DFT results

With ωB97X-D3(BJ), we obtain for the exchange reaction TaBr5(g) + SiCl4(g) → TaBr4Cl(g) + SiBrCl3(g) a length of the newly formed Ta–Cl bond in the first product of 2.31 angstrom, a Mayer bond order (MBO) of the newly formed Ta–Cl bond in the first product of 1.17, a first product's Hirshfeld charge on tantalum of 0.50 e, a Si-Br bond length in the second product (bond formed by the reaction) of 2.18 angstrom, a MBO(Si–Br) for the new bond in the second product of 1.25 and a q_Hirshfeld(Si) in product 2 of 0.32 e.
Calculations on the gas-phase ligand exchange via proton transfer TaCl5 + HN(CH3)2 → Ta(N(CH3)2)Cl4 + HCl with ωB97X-D3(BJ) yield a length of the reacting Ta–Cl bond in the first reactant of 2.27 angstrom, a Ta–Cl Mayer bond order in the first reactant (reacting bond) of 1.22, a net charge on the Ta atom in reactant 1 by Hirshfeld partitioning of 0.61 e, a length of the reacting H–N bond in the second reactant of 1.01 angstrom and a Mayer bond order (MBO) of the reactive H–N bond in the second reactant of 0.98.
Calculations on gaseous TaCl2Br⁺ (doublet, cation of: bromodichlorotantalum) with ωB97X-D3(BJ) yield a distance between the central Ta atom and a coordinating Cl atom of 2.204 angstrom, a distance between Ta and Br of 2.340 angstrom, a Br–Ta–Cl interatomic angle of 120 deg and a θ_Cl-Ta-Cl of 120 deg.
With ωB97X-D3(BJ), we obtain for the exchange reaction TaCl5(g) + SiH2Cl2(g) → TaHCl4(g) + SiHCl3(g) a length of the reacting Ta–Cl bond in the first reactant of 2.27 angstrom, a Ta–Cl Mayer bond order in the first reactant (reacting bond) of 1.22, a net charge on the Ta atom in reactant 1 by Hirshfeld partitioning of 0.61 e, a length of the reacting Si–H bond in the second reactant of 1.47 angstrom, a Mayer bond order (MBO) of the reactive Si–H bond in the second reactant of 0.94 and a Hirshfeld charge of the silicon atom in the second reactant of 0.35 e.
With ωB97X-D3(BJ), we obtain for the gas-phase ligand exchange TaI5 + AlCl3 → TaClI4 + AlCl2I a length of the newly formed Ta–Cl bond in the first product of 2.31 angstrom, a Mayer bond order (MBO) of the newly formed Ta–Cl bond in the first product of 1.17 and a first product's Hirshfeld charge on tantalum of 0.38 e.
With ωB97X-D3(BJ), we obtain for gaseous TaCl(OEt)⁺ (triplet, cation of: chloro(ethoxo)tantalum) (remark: a ground state's spin is unsure) a distance between Ta and Cl of 2.230 angstrom, a distance between Ta and O of 1.787 angstrom and a Cl–Ta–O interatomic angle of 123 deg.
With ωB97X-D3(BJ), we obtain for TaCl5 + Si2Cl6 → Ta(SiCl3)Cl4 + SiCl4 (silylation, gas phase) a length of the reacting Ta–Cl bond in the first reactant of 2.27 angstrom, a Ta–Cl Mayer bond order in the first reactant (reacting bond) of 1.22, a net charge on the Ta atom in reactant 1 by Hirshfeld partitioning of 0.61 e, a second-reactant Si-Si bond length for the bond that reacts of 2.31 angstrom, a Si–Si Mayer BO (reacting bond of reactant 2) of 0.90 and a reaction-site Si charge in the second reactant from Hirshfeld population analysis of 0.24 e.
With PBE0-D3(BJ), we obtain for gaseous TaCl3 (remark: a ground state's spin is unsure) a Ta-L bond length (L bound through Cl) of 2.247 angstrom, an intrinsic atomic orbital partial charge on the central tantalum of 0.83 e and a q_Bader(Ta), central atom of 1.73 e.
Calculations on the reactant-side complex (gas-phase insertion, Ta(CH3)3Cl2 + SiH2 → Ta(SiH2Cl)(CH3)3Cl) (singlet spin state) with ωB97X-D3(BJ) yield a Ta-Cl bond length (bond that breaks during the reaction) of 2.55 angstrom, a Mayer bond index of the Ta-Cl bond that the reaction cleaves of 0.55, a d(Ta–Si) for the bond formed by the reaction of 3.18 angstrom, a Ta-Si MBO (bond formed on reaction) of 0.23, a d(Si–Cl) for the bond formed by the reaction of 2.27 angstrom and a Si-Cl MBO (bond formed on reaction) of 0.70.
With ωB97X-D3(BJ), we obtain for the TS for the homogeneous vapor-phase exchange of ligands that converts TaCl5 and SiH2Cl2 into TaHCl4 and SiHCl3 (singlet-state reaction) a Ta-Cl distance (breaking bond) of 2.54 angstrom, an order of the breaking tantalum-chlorine bond from Mayer analysis of 0.53, a Si-H distance (breaking bond) of 1.66 angstrom, an order of the breaking silicon-hydrogen bond from Mayer analysis of 0.45, a length of the forming Ta–H bond of 1.87 angstrom and a forming-bond Ta-H Mayer BO of 0.45.
Calculations on the exchange reaction TaF5(g) + BCl3(g) → TaClF4(g) + BCl2F(g) with ωB97X-D3(BJ) yield a length of the newly formed Ta–Cl bond in the first product of 2.27 angstrom, a Mayer bond order (MBO) of the newly formed Ta–Cl bond in the first product of 1.19, a first product's Hirshfeld charge on tantalum of 0.93 e, a B-F bond length in the second product (bond formed by the reaction) of 1.32 angstrom, a MBO(B–F) for the new bond in the second product of 1.27 and a q_Hirshfeld(B) in product 2 of 0.25 e.